DFT results

At the r2SCAN+rVV10 level, Ba2Ca2Sb2O (I4/mmm) shows a ⟨V$_{Bader}$⟩(Ba) of 29.8 Å³, a ⟨V$_{Bader}$⟩(Ca) of 14.0 Å³, a ⟨V$_{Bader}$⟩(Sb) of 52.5 Å³ and a ⟨V$_{Bader}$⟩(O) of 17.4 Å³.

According to r2SCAN, InCa$_2$Si$_2$ (#127) has an absorptive part of the interband relative permittivity at 3 eV of 17 and an absorptive part of the interband relative permittivity at 5 eV of 5.7.